Simulation summary

hexagonal CsCa(CO3)F in No. 187 by HSE06 hybrid DFT → computed band gap 6.17 eV